Relaxed structures from a DFT study of the reaction OH* + AcOH → OAc* + H2O (surface group's replacement) on amorphous InGaZnO4 with 6.9 OH per nm²

They can include metastable forms, forms that only their symmetry keeps from distorting, and reference structures, such as a clean host or a free molecule. Many lattices were held, and may come from another functional. Learned potentials proposed many of the starting structures, and made any amorphous part.

A slab (2 C, 12 Ga, 18 H, 12 In, 57 O and 12 Zn atoms), relaxed in r2SCAN+rVV10 with the first 49 atoms held:
113
Lattice="10.829 0 0 0.3179 10.7511 0 0 0 27.5" pbc="T T F"
H 6.159 1.301 6.038
H 9.985 6.903 6
O 6.706 1.677 6.732
H 1.831 8.44 6.737
O 10.09 6.826 6.95
O 8.868 9.608 7.05
H 6.772 5.285 7.134
O 2.513 8.651 7.381
H 3.297 10.146 7.561
Zn 3.717 7.121 7.902
Zn 6.086 3.032 8.03
O 6.423 4.947 7.963
O 2.601 5.678 8.016
In 7.698 0.346 8.124
Zn 0.766 6.134 8.088
Ga 9.493 8.29 8.071
O 3.888 10.652 8.162
O 5.386 7.717 8.442
O 4.489 2.702 9.114
O 0.259 7.92 9.051
O 1.716 3.176 9.243
Zn 1.709 9.127 9.236
Ga 4.83 9.322 9.173
O 7.258 2.042 9.269
In 2.622 1.39 9.402
H 9.552 5.044 9.396
O 10.501 5.272 9.447
O 6.345 10.305 9.376
O 8.415 7.617 9.45
In 3.377 4.463 9.578
In 6.727 6.307 9.645
O 9.246 10.389 9.787
O 0.994 0.127 9.881
O 3.435 8.629 10.243
In 5.629 1.426 10.6
O 8.09 4.944 10.619
O 4.987 5.459 10.582
Ga 10.218 0.599 10.681
O 9.913 2.411 10.734
Zn 8.079 2.971 10.749
In 10.23 7.105 10.838
In 7.68 9.351 10.783
In 0.573 3.853 10.89
O 3.678 0.929 11.12
O 2.184 5.177 11.183
Zn 4.381 7.154 11.381
O 6.287 7.765 11.385
O 6.467 2.804 11.964
Zn 2.419 8.977 11.968
O 0.573 8.492 11.893
O 6.603 0.078 11.992
O 1.533 2.349 12.121
O 10.395 5.505 12.208
Zn 5.673 4.578 12.291
O 8.779 8.315 12.444
O 9.964 0.341 12.536
Ga 8.681 4.925 12.505
Ga 2.902 1.198 12.87
O 3.314 7.326 12.912
Ga 7.131 7.531 13.072
Ga 10.292 9.332 13.099
O 7.155 5.704 13.214
O 8.866 3.218 13.271
In 2.317 5.439 13.275
O 3.035 10.108 13.336
In 10.751 2.191 13.462
In 6.618 1.325 13.581
O 4.26 4.61 13.663
O 4.474 1.63 13.867
Zn 4.116 8.633 14.137
O 6.023 8.502 14.184
O 1.641 1.351 14.473
O 1.046 4.09 14.519
Ga 4.722 3.226 14.755
O 1.311 6.675 14.815
O 10.822 9.625 14.857
O 6.6 2.976 14.975
O 7.463 0.113 15.131
Ga 8.436 3.41 15.172
O 9.209 5.12 15.151
Zn 1.92 10.306 15.195
H 1.89 7.313 15.289
O 8.398 7.93 15.433
O 9.817 2.16 15.532
Ga 7.083 9.222 15.508
Ga 0.24 5.388 15.692
O 2.946 8.695 15.747
Zn 9.308 0.34 15.757
In 1.511 2.578 16.119
O 3.649 3.128 16.297
Zn 10.286 8.39 16.252
Ga 8.503 6.318 16.382
H 3.415 8.777 16.586
O 1.464 0.675 17.045
H 3.968 3.677 17.029
O 10.255 6.632 16.985
H 6.895 1.587 17.108
O 7.934 4.054 17.131
O 6.097 8.979 17.064
O 0.901 4.295 17.175
O 9.99 10.023 17.374
H 6.579 7.502 17.469
H 0.684 0.42 17.56
C 6.82 3.648 17.642
O 7.045 6.61 17.561
H 6.428 5.787 17.694
H 6.103 9.712 17.686
O 5.865 4.424 17.871
C 6.71 2.194 18.001
H 0.331 4.326 17.951
H 9.352 9.964 18.091
H 5.723 1.97 18.404
H 7.481 1.957 18.74

A slab (2 C, 12 Ga, 18 H, 12 In, 57 O and 12 Zn atoms), relaxed in r2SCAN+rVV10 with the first 49 atoms held:
113
Lattice="10.829 0 0 0.3179 10.7511 0 0 0 27.5" pbc="T T F"
H 6.159 1.301 6.038
H 9.985 6.903 6
O 6.706 1.677 6.732
H 1.831 8.44 6.737
O 10.09 6.826 6.95
O 8.868 9.608 7.05
H 6.772 5.285 7.134
O 2.513 8.651 7.381
H 3.297 10.146 7.561
Zn 3.717 7.121 7.902
Zn 6.086 3.032 8.03
O 6.423 4.947 7.963
O 2.601 5.678 8.016
In 7.698 0.346 8.124
Zn 0.766 6.134 8.088
Ga 9.493 8.29 8.071
O 3.888 10.652 8.162
O 5.386 7.717 8.442
O 4.489 2.702 9.114
O 0.259 7.92 9.051
O 1.716 3.176 9.243
Zn 1.709 9.127 9.236
Ga 4.83 9.322 9.173
O 7.258 2.042 9.269
In 2.622 1.39 9.402
H 9.552 5.044 9.396
O 10.501 5.272 9.447
O 6.345 10.305 9.376
O 8.415 7.617 9.45
In 3.377 4.463 9.578
In 6.727 6.307 9.645
O 9.246 10.389 9.787
O 0.994 0.127 9.881
O 3.435 8.629 10.243
In 5.629 1.426 10.6
O 8.09 4.944 10.619
O 4.987 5.459 10.582
Ga 10.218 0.599 10.681
O 9.913 2.411 10.734
Zn 8.079 2.971 10.749
In 10.23 7.105 10.838
In 7.68 9.351 10.783
In 0.573 3.853 10.89
O 3.678 0.929 11.12
O 2.184 5.177 11.183
Zn 4.381 7.154 11.381
O 6.287 7.765 11.385
O 6.467 2.804 11.964
Zn 2.419 8.977 11.968
O 0.568 8.497 11.891
O 6.599 0.078 11.988
O 1.534 2.348 12.121
O 10.4 5.512 12.206
Zn 5.668 4.576 12.287
O 9.966 0.342 12.537
Ga 8.68 4.946 12.496
O 8.77 8.315 12.453
Ga 2.894 1.197 12.87
O 3.309 7.328 12.911
Ga 7.119 7.533 13.085
Ga 10.284 9.332 13.098
O 8.864 3.224 13.23
O 7.143 5.703 13.204
In 2.306 5.445 13.273
O 3.014 10.112 13.34
In 10.745 2.194 13.456
In 6.599 1.316 13.583
O 4.254 4.614 13.662
O 4.463 1.632 13.875
Zn 4.093 8.637 14.147
O 5.998 8.512 14.178
O 1.619 1.348 14.479
O 1.031 4.09 14.507
Ga 4.717 3.233 14.753
O 1.285 6.679 14.801
O 10.788 9.609 14.865
O 6.599 2.976 14.987
O 7.464 0.096 15.102
Ga 8.425 3.435 15.104
O 9.192 5.14 15.109
Zn 1.878 10.302 15.2
H 1.855 7.317 15.284
O 8.328 7.87 15.449
O 9.774 2.178 15.526
Ga 7.068 9.218 15.504
Ga 0.205 5.393 15.669
Zn 9.294 0.347 15.754
O 2.919 8.701 15.751
In 1.512 2.591 16.112
Zn 10.205 8.365 16.244
O 3.649 3.138 16.301
Ga 8.447 6.259 16.442
H 3.377 8.784 16.595
O 1.431 0.689 17.043
H 3.925 3.755 16.995
O 10.216 6.608 16.986
O 7.877 4.287 17.106
O 6.098 9.082 17.081
O 0.9 4.313 17.152
H 7.243 1.787 17.286
O 9.93 10.007 17.362
H 0.663 0.446 17.579
C 6.759 3.857 17.615
H 6.647 7.685 17.586
H 6.079 9.878 17.62
O 7.085 6.784 17.729
O 5.779 4.594 17.823
H 6.403 6.042 17.807
C 6.715 2.409 18.011
H 0.366 4.369 17.95
H 5.681 2.079 18.107
H 9.288 9.963 18.076
H 7.213 2.314 18.982

A slab (2 C, 12 Ga, 18 H, 12 In, 57 O and 12 Zn atoms), relaxed in r2SCAN+rVV10 with the first 49 atoms held:
113
Lattice="10.829 0 0 0.3179 10.7511 0 0 0 27.5" pbc="T T F"
H 6.159 1.301 6.038
H 9.985 6.903 6
O 6.706 1.677 6.732
H 1.831 8.44 6.737
O 10.09 6.826 6.95
O 8.868 9.608 7.05
H 6.772 5.285 7.134
O 2.513 8.651 7.381
H 3.297 10.146 7.561
Zn 3.717 7.121 7.902
Zn 6.086 3.032 8.03
O 6.423 4.947 7.963
O 2.601 5.678 8.016
In 7.698 0.346 8.124
Zn 0.766 6.134 8.088
Ga 9.493 8.29 8.071
O 3.888 10.652 8.162
O 5.386 7.717 8.442
O 4.489 2.702 9.114
O 0.259 7.92 9.051
O 1.716 3.176 9.243
Zn 1.709 9.127 9.236
Ga 4.83 9.322 9.173
O 7.258 2.042 9.269
In 2.622 1.39 9.402
H 9.552 5.044 9.396
O 10.501 5.272 9.447
O 6.345 10.305 9.376
O 8.415 7.617 9.45
In 3.377 4.463 9.578
In 6.727 6.307 9.645
O 9.246 10.389 9.787
O 0.994 0.127 9.881
O 3.435 8.629 10.243
In 5.629 1.426 10.6
O 8.09 4.944 10.619
O 4.987 5.459 10.582
Ga 10.218 0.599 10.681
O 9.913 2.411 10.734
Zn 8.079 2.971 10.749
In 10.23 7.105 10.838
In 7.68 9.351 10.783
In 0.573 3.853 10.89
O 3.678 0.929 11.12
O 2.184 5.177 11.183
Zn 4.381 7.154 11.381
O 6.287 7.765 11.385
O 6.467 2.804 11.964
Zn 2.419 8.977 11.968
O 0.568 8.506 11.879
O 6.584 0.071 11.98
O 1.539 2.354 12.118
O 10.399 5.539 12.223
Zn 5.658 4.574 12.302
Ga 8.673 4.973 12.443
O 8.771 8.318 12.437
O 9.957 0.356 12.53
Ga 2.895 1.194 12.869
O 3.291 7.312 12.906
Ga 7.124 7.544 13.096
Ga 10.28 9.344 13.079
O 8.899 3.293 13.213
O 7.173 5.71 13.232
In 2.282 5.421 13.294
O 3.035 10.104 13.338
In 10.767 2.192 13.471
In 6.549 1.274 13.595
O 4.245 4.594 13.668
O 4.458 1.633 13.878
O 5.991 8.488 14.205
Zn 4.086 8.605 14.15
O 1.658 1.356 14.476
O 0.926 4.059 14.52
Ga 4.711 3.224 14.781
O 10.831 9.629 14.824
O 1.365 6.552 14.916
O 6.589 2.938 15.04
Ga 8.396 3.331 15.024
O 7.448 0.059 15.071
Zn 1.912 10.303 15.193
H 1.907 7.24 15.361
O 8.393 7.906 15.375
O 9.746 2.102 15.46
Ga 7.065 9.19 15.536
O 9.084 4.906 15.624
Zn 9.256 0.304 15.754
Ga 0.209 5.307 15.819
O 2.928 8.682 15.762
In 1.538 2.559 16.139
Zn 10.337 8.403 16.205
O 3.646 3.12 16.311
Ga 8.496 6.417 16.485
H 3.386 8.797 16.603
H 3.866 3.844 16.926
O 1.445 0.634 17.017
O 10.298 6.692 16.962
O 6.213 9.066 17.163
O 0.806 4.169 17.257
O 9.97 10.002 17.35
H 0.683 0.393 17.561
H 5.742 5.718 17.635
O 7.063 6.432 17.621
H 6.158 9.912 17.619
O 4.804 5.28 17.652
H 6.779 7.37 17.67
H 1.476 4.601 17.828
H 9.327 9.917 18.06
C 3.963 5.843 18.512
O 2.825 5.42 18.619
H 4.762 7.817 18.647
C 4.484 6.996 19.316
H 5.393 6.704 19.848
H 3.721 7.326 20.018

A slab (2 C, 12 Ga, 18 H, 12 In, 57 O and 12 Zn atoms), relaxed in r2SCAN+rVV10 with the first 49 atoms held:
113
Lattice="10.829 0 0 0.3179 10.7511 0 0 0 27.5" pbc="T T F"
H 6.159 1.301 6.038
H 9.985 6.903 6
O 6.706 1.677 6.732
H 1.831 8.44 6.737
O 10.09 6.826 6.95
O 8.868 9.608 7.05
H 6.772 5.285 7.134
O 2.513 8.651 7.381
H 3.297 10.146 7.561
Zn 3.717 7.121 7.902
Zn 6.086 3.032 8.03
O 6.423 4.947 7.963
O 2.601 5.678 8.016
In 7.698 0.346 8.124
Zn 0.766 6.134 8.088
Ga 9.493 8.29 8.071
O 3.888 10.652 8.162
O 5.386 7.717 8.442
O 4.489 2.702 9.114
O 0.259 7.92 9.051
O 1.716 3.176 9.243
Zn 1.709 9.127 9.236
Ga 4.83 9.322 9.173
O 7.258 2.042 9.269
In 2.622 1.39 9.402
H 9.552 5.044 9.396
O 10.501 5.272 9.447
O 6.345 10.305 9.376
O 8.415 7.617 9.45
In 3.377 4.463 9.578
In 6.727 6.307 9.645
O 9.246 10.389 9.787
O 0.994 0.127 9.881
O 3.435 8.629 10.243
In 5.629 1.426 10.6
O 8.09 4.944 10.619
O 4.987 5.459 10.582
Ga 10.218 0.599 10.681
O 9.913 2.411 10.734
Zn 8.079 2.971 10.749
In 10.23 7.105 10.838
In 7.68 9.351 10.783
In 0.573 3.853 10.89
O 3.678 0.929 11.12
O 2.184 5.177 11.183
Zn 4.381 7.154 11.381
O 6.287 7.765 11.385
O 6.467 2.804 11.964
Zn 2.419 8.977 11.968
O 0.574 8.491 11.891
O 6.594 0.077 11.98
O 1.539 2.354 12.112
O 10.387 5.513 12.218
Zn 5.675 4.582 12.298
O 8.779 8.317 12.435
O 9.962 0.341 12.529
Ga 8.669 4.929 12.486
Ga 2.905 1.197 12.866
O 3.314 7.326 12.916
Ga 7.131 7.549 13.092
Ga 10.285 9.333 13.091
O 7.167 5.716 13.228
O 8.873 3.245 13.286
In 2.311 5.441 13.278
O 3.047 10.105 13.328
In 10.754 2.184 13.441
In 6.601 1.307 13.58
O 4.257 4.609 13.663
O 4.476 1.628 13.861
Zn 4.126 8.633 14.142
O 6.026 8.512 14.213
O 1.661 1.351 14.456
O 1.018 4.092 14.526
Ga 4.71 3.22 14.752
O 1.33 6.648 14.84
O 10.842 9.631 14.837
O 6.588 2.972 14.994
O 7.491 0.088 15.063
Ga 8.432 3.326 15.179
Zn 1.928 10.303 15.167
H 1.898 7.3 15.308
O 9.169 5.008 15.397
O 8.412 7.925 15.374
O 9.864 2.121 15.482
Ga 7.086 9.225 15.564
Ga 0.25 5.368 15.737
Zn 9.296 0.331 15.758
O 2.957 8.707 15.757
In 1.464 2.554 16.108
Zn 10.336 8.427 16.24
O 3.606 3.122 16.272
Ga 8.55 6.411 16.402
H 3.412 8.845 16.596
O 1.414 0.654 17.028
H 3.899 3.655 17.021
O 10.318 6.688 16.981
H 6.519 1.048 17.099
O 0.905 4.267 17.212
O 6.306 9.257 17.206
O 7.984 3.255 17.345
O 9.905 10.015 17.376
H 6.227 8.339 17.5
H 0.651 0.411 17.571
O 7.179 6.26 17.637
C 6.819 3.04 17.71
H 6.447 4.918 17.764
O 5.968 4.022 17.92
H 9.136 9.918 17.949
C 6.3 1.672 17.967
H 0.301 4.251 17.962
H 5.232 1.659 18.174
H 7.536 6.432 18.517
H 6.845 1.244 18.813

A slab (2 C, 12 Ga, 18 H, 12 In, 57 O and 12 Zn atoms), relaxed in r2SCAN+rVV10 with the first 49 atoms held:
113
Lattice="10.829 0 0 0.3179 10.7511 0 0 0 27.5" pbc="T T F"
H 6.159 1.301 6.038
H 9.985 6.903 6
O 6.706 1.677 6.732
H 1.832 8.44 6.737
O 10.09 6.826 6.95
O 8.868 9.608 7.05
H 6.772 5.285 7.134
O 2.513 8.651 7.381
H 3.297 10.146 7.561
Zn 3.717 7.121 7.902
Zn 6.086 3.032 8.03
O 6.423 4.947 7.963
O 2.601 5.678 8.016
In 7.698 0.346 8.124
Zn 0.766 6.134 8.088
Ga 9.493 8.29 8.071
O 3.888 10.652 8.162
O 5.386 7.717 8.442
O 4.489 2.702 9.114
O 0.259 7.92 9.051
O 1.716 3.176 9.243
Zn 1.709 9.127 9.236
Ga 4.83 9.322 9.173
O 7.258 2.042 9.269
In 2.622 1.39 9.402
H 9.552 5.044 9.396
O 10.501 5.272 9.447
O 8.415 7.617 9.45
O 6.345 10.305 9.376
In 3.377 4.463 9.578
In 6.727 6.307 9.645
O 9.246 10.39 9.787
O 0.994 0.127 9.881
O 3.435 8.628 10.243
In 5.629 1.426 10.6
O 8.09 4.944 10.619
O 4.987 5.459 10.582
Ga 10.218 0.599 10.681
O 9.913 2.411 10.734
Zn 8.079 2.971 10.749
In 10.23 7.105 10.838
In 7.68 9.351 10.783
In 0.573 3.853 10.89
O 3.678 0.929 11.12
O 2.184 5.177 11.183
Zn 4.381 7.154 11.381
O 6.286 7.765 11.385
O 6.467 2.804 11.964
Zn 2.419 8.978 11.968
O 0.574 8.493 11.889
O 6.605 0.08 11.99
O 1.534 2.351 12.113
O 10.388 5.508 12.215
Zn 5.67 4.581 12.299
O 8.782 8.314 12.434
O 9.957 0.342 12.53
Ga 8.672 4.923 12.494
Ga 2.901 1.196 12.869
O 3.311 7.323 12.911
Ga 7.134 7.54 13.078
Ga 10.289 9.333 13.093
O 7.163 5.711 13.22
O 8.863 3.233 13.287
In 2.305 5.438 13.276
O 3.046 10.105 13.332
In 10.749 2.189 13.448
In 6.604 1.321 13.584
O 4.252 4.608 13.664
O 4.471 1.629 13.867
Zn 4.123 8.624 14.137
O 6.028 8.513 14.185
O 1.65 1.352 14.46
O 1.015 4.091 14.519
Ga 4.706 3.224 14.757
O 1.312 6.657 14.817
O 10.837 9.642 14.841
O 6.584 2.976 14.994
O 7.448 0.121 15.139
Ga 8.427 3.355 15.19
Zn 1.935 10.306 15.184
O 9.165 5.053 15.318
H 1.887 7.304 15.284
O 8.427 7.975 15.394
O 9.847 2.132 15.501
Ga 7.07 9.223 15.536
Ga 0.231 5.38 15.714
O 2.946 8.687 15.742
Zn 9.295 0.33 15.753
In 1.461 2.561 16.112
Zn 10.336 8.421 16.244
O 3.612 3.121 16.287
Ga 8.515 6.411 16.384
H 3.416 8.76 16.581
O 1.457 0.66 17.036
H 3.878 3.706 17.008
O 10.291 6.677 16.967
H 6.651 1.24 17.107
O 6.123 8.965 17.092
O 0.895 4.282 17.191
O 7.978 3.511 17.297
O 10.005 10.039 17.376
H 0.676 0.393 17.543
O 7.048 6.315 17.468
H 6.585 7.179 17.498
C 6.832 3.248 17.714
H 6.059 9.73 17.669
H 6.392 5.137 17.752
C 6.409 1.842 17.988
O 5.955 4.172 17.96
H 0.312 4.295 17.958
H 9.356 9.957 18.081
H 5.346 1.776 18.219
H 6.999 1.469 18.831

A slab (2 C, 12 Ga, 18 H, 12 In, 57 O and 12 Zn atoms), relaxed in r2SCAN+rVV10 with the first 49 atoms held:
113
Lattice="10.829 0 0 0.3179 10.7511 0 0 0 27.5" pbc="T T F"
H 6.159 1.301 6.038
H 9.985 6.903 6
O 6.706 1.677 6.732
H 1.831 8.44 6.737
O 10.09 6.826 6.95
O 8.868 9.608 7.05
H 6.772 5.285 7.134
O 2.513 8.651 7.381
H 3.297 10.146 7.561
Zn 3.717 7.121 7.902
Zn 6.086 3.032 8.03
O 6.423 4.947 7.963
O 2.601 5.678 8.016
In 7.698 0.346 8.124
Zn 0.766 6.134 8.088
Ga 9.493 8.29 8.071
O 3.888 10.652 8.162
O 5.386 7.717 8.442
O 4.489 2.702 9.114
O 0.259 7.92 9.051
O 1.716 3.176 9.243
Zn 1.709 9.127 9.236
Ga 4.83 9.322 9.173
O 7.258 2.042 9.269
In 2.622 1.39 9.402
H 9.552 5.044 9.396
O 10.501 5.272 9.447
O 6.345 10.305 9.376
O 8.415 7.617 9.45
In 3.377 4.463 9.578
In 6.727 6.307 9.645
O 9.246 10.389 9.787
O 0.994 0.127 9.881
O 3.435 8.629 10.243
In 5.629 1.426 10.6
O 8.09 4.944 10.619
O 4.987 5.459 10.582
Ga 10.218 0.599 10.681
O 9.913 2.411 10.734
Zn 8.079 2.971 10.749
In 10.23 7.105 10.838
In 7.68 9.351 10.783
In 0.573 3.853 10.89
O 3.678 0.929 11.12
O 2.184 5.177 11.183
Zn 4.381 7.154 11.381
O 6.287 7.765 11.385
O 6.467 2.804 11.964
Zn 2.419 8.977 11.968
O 0.575 8.491 11.891
O 6.605 0.08 11.99
O 1.534 2.35 12.113
O 10.388 5.509 12.216
Zn 5.671 4.579 12.297
O 8.781 8.315 12.435
O 9.956 0.341 12.53
Ga 8.672 4.923 12.494
Ga 2.901 1.197 12.869
O 3.312 7.324 12.912
Ga 7.134 7.539 13.077
Ga 10.29 9.332 13.094
O 7.163 5.711 13.221
O 8.864 3.234 13.288
In 2.304 5.44 13.276
O 3.045 10.105 13.332
In 10.748 2.187 13.448
In 6.604 1.319 13.585
O 4.252 4.609 13.661
O 4.472 1.63 13.867
Zn 4.124 8.626 14.138
O 6.028 8.51 14.186
O 1.651 1.352 14.46
O 1.017 4.091 14.521
Ga 4.707 3.226 14.754
O 1.31 6.659 14.817
O 10.837 9.641 14.842
O 6.585 2.976 14.993
O 7.447 0.118 15.139
Ga 8.428 3.355 15.189
Zn 1.932 10.307 15.183
O 9.167 5.05 15.325
H 1.887 7.304 15.284
O 8.431 7.974 15.399
O 9.846 2.129 15.499
Ga 7.071 9.219 15.536
Ga 0.233 5.379 15.718
O 2.945 8.688 15.742
Zn 9.293 0.328 15.755
In 1.468 2.563 16.11
Zn 10.34 8.42 16.246
O 3.616 3.122 16.285
Ga 8.518 6.41 16.389
H 3.416 8.763 16.58
O 1.457 0.663 17.037
H 3.879 3.71 17.005
O 10.294 6.677 16.971
H 6.639 1.237 17.097
O 6.12 8.96 17.092
O 0.902 4.282 17.195
O 7.977 3.501 17.302
O 10.005 10.038 17.377
H 0.675 0.4 17.544
O 7.05 6.311 17.472
H 6.585 7.174 17.497
C 6.828 3.24 17.713
H 6.064 9.722 17.673
H 6.392 5.13 17.75
C 6.399 1.836 17.982
O 5.953 4.167 17.956
H 0.318 4.291 17.96
H 9.356 9.951 18.081
H 5.337 1.772 18.213
H 6.989 1.456 18.823

A slab (2 C, 12 Ga, 16 H, 12 In, 56 O and 12 Zn atoms), relaxed in r2SCAN+rVV10 with the first 49 atoms held:
110
Lattice="10.829 0 0 0.3179 10.7511 0 0 0 27.5" pbc="T T F"
H 6.159 1.301 6.038
H 9.985 6.903 6
O 6.706 1.677 6.732
H 1.831 8.44 6.737
O 10.09 6.826 6.95
O 8.868 9.608 7.05
H 6.772 5.285 7.134
O 2.513 8.651 7.381
H 3.297 10.146 7.561
Zn 3.717 7.121 7.902
Zn 6.086 3.032 8.03
O 6.423 4.947 7.963
O 2.601 5.678 8.016
In 7.698 0.346 8.124
Zn 0.766 6.134 8.088
Ga 9.493 8.29 8.071
O 3.888 10.652 8.162
O 5.386 7.717 8.442
O 4.489 2.702 9.114
O 0.259 7.92 9.051
O 1.716 3.176 9.243
Zn 1.709 9.127 9.236
Ga 4.83 9.322 9.173
O 7.258 2.042 9.269
In 2.622 1.39 9.402
H 9.552 5.044 9.396
O 10.501 5.272 9.447
O 6.345 10.305 9.376
O 8.415 7.617 9.45
In 3.377 4.463 9.578
In 6.727 6.307 9.645
O 9.246 10.389 9.787
O 0.994 0.127 9.881
O 3.435 8.629 10.243
In 5.629 1.426 10.6
O 8.09 4.944 10.619
O 4.987 5.459 10.582
Ga 10.218 0.599 10.681
O 9.913 2.411 10.734
Zn 8.079 2.971 10.749
In 10.23 7.105 10.838
In 7.68 9.351 10.783
In 0.573 3.853 10.89
O 3.678 0.929 11.12
O 2.184 5.177 11.183
Zn 4.381 7.154 11.381
O 6.287 7.765 11.385
O 6.467 2.804 11.964
Zn 2.419 8.977 11.968
O 0.563 8.496 11.901
O 6.598 0.079 11.985
O 1.542 2.349 12.108
O 10.389 5.51 12.209
Zn 5.676 4.577 12.293
O 9.963 0.333 12.533
Ga 8.675 4.927 12.499
O 8.764 8.305 12.494
Ga 2.906 1.189 12.875
O 3.324 7.329 12.911
Ga 7.094 7.532 13.059
Ga 10.284 9.331 13.122
O 7.159 5.708 13.216
O 8.862 3.233 13.282
In 2.329 5.439 13.269
O 3.063 10.097 13.326
In 10.746 2.185 13.43
In 6.626 1.326 13.587
O 4.269 4.613 13.665
O 4.478 1.626 13.89
O 6.044 8.436 14.243
Zn 4.128 8.626 14.162
O 1.628 1.317 14.444
O 1.017 4.088 14.491
Ga 4.727 3.228 14.759
O 1.366 6.649 14.816
O 10.789 9.586 14.89
O 7.511 0.062 15.037
O 6.603 2.989 15.006
Ga 8.448 3.391 15.188
O 9.182 5.127 15.226
Zn 1.915 10.278 15.194
H 1.906 7.315 15.298
O 9.864 2.154 15.494
Ga 6.915 9.319 15.626
Ga 0.252 5.4 15.674
Zn 9.286 0.35 15.756
O 2.951 8.693 15.761
O 8.22 8.081 16.032
In 1.44 2.546 16.083
O 3.598 3.225 16.283
Zn 10.247 8.487 16.417
Ga 8.549 6.354 16.463
H 3.523 8.888 16.519
H 3.51 4.109 16.664
O 5.591 9.638 16.84
O 1.471 0.67 17.03
O 10.326 6.663 16.975
H 5.465 10.582 16.984
O 0.963 4.314 17.143
O 8.1 3.49 17.27
O 10.063 10.168 17.444
H 0.689 0.411 17.543
O 7.252 5.551 17.566
C 7.294 4.278 17.803
H 0.46 4.383 17.96
H 9.387 10.14 18.128
H 5.462 3.323 18.164
C 6.272 3.757 18.763
H 6.699 2.95 19.357
H 5.867 4.546 19.393

A slab (2 C, 12 Ga, 16 H, 12 In, 56 O and 12 Zn atoms), relaxed in r2SCAN+rVV10 with the first 49 atoms held:
110
Lattice="10.829 0 0 0.3179 10.7511 0 0 0 27.5" pbc="T T F"
H 6.159 1.301 6.038
H 9.985 6.903 6
O 6.706 1.677 6.732
H 1.831 8.44 6.737
O 10.09 6.826 6.95
O 8.868 9.608 7.05
H 6.772 5.285 7.134
O 2.513 8.651 7.381
H 3.297 10.146 7.561
Zn 3.717 7.121 7.902
Zn 6.086 3.032 8.03
O 6.423 4.947 7.963
O 2.601 5.678 8.016
In 7.698 0.346 8.124
Zn 0.766 6.134 8.088
Ga 9.493 8.29 8.071
O 3.888 10.652 8.162
O 5.386 7.717 8.442
O 4.489 2.702 9.114
O 0.259 7.92 9.051
O 1.716 3.176 9.243
Zn 1.709 9.127 9.236
Ga 4.83 9.322 9.173
O 7.258 2.042 9.269
In 2.622 1.39 9.402
H 9.552 5.044 9.396
O 10.501 5.272 9.447
O 6.345 10.305 9.376
O 8.415 7.617 9.45
In 3.377 4.463 9.578
In 6.727 6.307 9.645
O 9.246 10.389 9.787
O 0.994 0.127 9.881
O 3.435 8.629 10.243
In 5.629 1.426 10.6
O 8.09 4.944 10.619
O 4.987 5.459 10.582
Ga 10.218 0.599 10.681
O 9.913 2.411 10.734
Zn 8.079 2.971 10.749
In 10.23 7.105 10.838
In 7.68 9.351 10.783
In 0.573 3.853 10.89
O 3.678 0.929 11.12
O 2.184 5.177 11.183
Zn 4.381 7.154 11.381
O 6.287 7.765 11.385
O 6.467 2.804 11.964
Zn 2.419 8.977 11.968
O 0.562 8.496 11.901
O 6.597 0.079 11.986
O 1.542 2.349 12.109
O 10.388 5.511 12.209
Zn 5.675 4.577 12.292
O 9.963 0.332 12.533
Ga 8.675 4.928 12.499
O 8.764 8.305 12.495
Ga 2.906 1.189 12.876
O 3.324 7.329 12.911
Ga 7.094 7.533 13.059
Ga 10.284 9.331 13.123
O 7.159 5.709 13.216
O 8.861 3.233 13.282
In 2.329 5.439 13.269
O 3.063 10.097 13.327
In 10.745 2.185 13.429
In 6.626 1.327 13.587
O 4.27 4.615 13.665
O 4.479 1.626 13.892
O 6.044 8.435 14.245
Zn 4.129 8.626 14.162
O 1.629 1.317 14.445
O 1.018 4.09 14.491
Ga 4.727 3.229 14.759
O 1.364 6.652 14.814
O 10.789 9.586 14.891
O 7.511 0.062 15.036
O 6.603 2.989 15.008
Ga 8.449 3.392 15.187
O 9.182 5.129 15.224
Zn 1.914 10.278 15.196
H 1.904 7.318 15.296
O 9.866 2.155 15.492
Ga 6.914 9.32 15.628
Ga 0.251 5.403 15.672
Zn 9.286 0.351 15.754
O 2.951 8.692 15.761
O 8.217 8.081 16.04
In 1.439 2.548 16.082
O 3.595 3.235 16.281
Zn 10.242 8.489 16.421
Ga 8.548 6.353 16.464
H 3.523 8.884 16.521
H 3.502 4.123 16.65
O 5.592 9.644 16.843
O 1.471 0.674 17.033
O 10.325 6.664 16.975
H 5.45 10.589 16.964
O 0.964 4.317 17.141
O 8.111 3.487 17.267
O 10.058 10.172 17.445
H 0.689 0.417 17.546
O 7.251 5.542 17.563
C 7.299 4.269 17.798
H 0.467 4.389 17.962
H 5.437 3.37 18.142
H 9.38 10.148 18.127
C 6.273 3.741 18.748
H 6.678 2.889 19.293
H 5.908 4.514 19.421
